First-principles data

1. TlYHgF6 (space group P312): r²SCAN average Bader charge of Tl 0.92 e, average Bader charge of Y 2.38 e, average Bader charge of Hg 1.33 e, average Bader charge of F -0.77 e
2. VFePt (space group No. 63): r²SCAN average Bader charge of V 1.06 e, average Bader charge of Fe 0.22 e, average Bader charge of Pt -1.29 e
3. Ba₃Cu₂ (space group No. 164): r²SCAN average Bader charge of Ba 0.94 e, average Bader charge of Cu -1.41 e
4. Tl₃CuBr₉ (space group No. 9): r²SCAN+U+rVV10 average Bader charge of Tl 0.96 e, average Bader charge of Cu 0.81 e, average Bader charge of Br -0.41 e
5. KYGe₂O₆ (space group No. 15): r²SCAN average Bader charge of K 0.86 e, average Bader charge of Y 2.28 e, average Bader charge of Ge 2.48 e, average Bader charge of O -1.35 e
6. Rh₃Pt₈Cu₂ (space group No. 2): r²SCAN average Bader charge of Rh 0.17 e, average Bader charge of Pt -0.17 e, average Bader charge of Cu 0.41 e
7. Ti₈Ta₂Nb (space group No. 12): r²SCAN average Bader charge of Ti 0.60 e, average Bader charge of Ta -1.68 e, average Bader charge of Nb -1.45 e
8. Ca₄La₂Bi₃O₂ (space group No. 139): r²SCAN+rVV10 average Bader charge of Ca 1.41 e, average Bader charge of La 1.56 e, average Bader charge of Bi -1.93 e, average Bader charge of O -1.49 e